According to r²SCAN+rVV10, Be in an interstitial position in ordered Cd0.5Zn0.5Te in I-42d has a ΔV on adding one Be atom of 17.9 Å³ and a total magnetic moment of the cell with one extra Be atom relative to the pristine cell of 0.00 μ_B. At the r2SCAN level, Be in an interstitial position in Mg2As2O7·2H2O in P2_1/c shows a ΔV on adding one Be atom of 10.8 Å³ and a total magnetic moment of the cell with one extra Be atom relative to the pristine cell of 0.00 μ_B.